r2SCAN meta-GGA predicts that BeIr2SrB (space group #43) has a ρ of 10.13 g/cm3, a decomposition energy (negative if stable) of 20 meV/atom, an E_coh per atom of 5.81 eV atom⁻¹ and a total density of states (TDOS) at E_F of 0.28 per eV per atom.

r2SCAN meta-GGA predicts that Ti5HfBaO3N5 (space group #139) has a ρ of 6.47 g/cm3, a decomposition energy (negative if stable) of 76 meV/atom, an E_coh per atom of 6.72 eV atom⁻¹ and a total density of states (TDOS) at E_F of 0.24 per eV per atom.

In experiments on In (I4/mmm), the cohesive energy is 2.49 eV per atom (sublimation energy). In experiments on In (distorted fcc, I4/mmm), the density is 7.3 g/cm³. r2SCAN+rVV10 predicts that In (space group #164) has a ρ of 6.90 g/cm3, a decomposition energy (negative if stable) of 45 meV/atom, an E_coh per atom of 2.60 eV atom⁻¹ and a total density of states (TDOS) at E_F of 0.43 per eV per atom.

r2SCAN meta-GGA gives Ni2Co (space group #194) a ρ of 9.22 g/cm3, a decomposition energy (negative if stable) of 24 meV/atom, an E_coh per atom of 4.67 eV atom⁻¹ and a total density of states (TDOS) at E_F of 1.16 per eV per atom.